According to DFT-LDA, LiZn in No. 227 has a D(E) averaged from about 0.2 eV below to about 0.2 eV above EF of 0.293 states/eV per atom and a ⟨vF⟩ of 10.31 10⁵ m/s.

According to DFT (PBEsol), a film with its surfaces parallel to the (001) planes of C₂La (about 13 Å thick) has a D(E) averaged from about 0.2 eV below to about 0.2 eV above EF of 0.330 states/eV per atom.

According to DFT (PBE), the (100) surface of NbW3C4 in Imm2 (4.4 Å film) has a D(E) averaged from about 0.2 eV below to about 0.2 eV above EF of 0.769 states/eV per atom.

At the DFT (PBE) level, delta-NW shows a D(E) averaged from about 0.2 eV below to about 0.2 eV above EF of 0.476 states/eV per atom and a ⟨vF⟩ of 7.440 10⁵ m/s.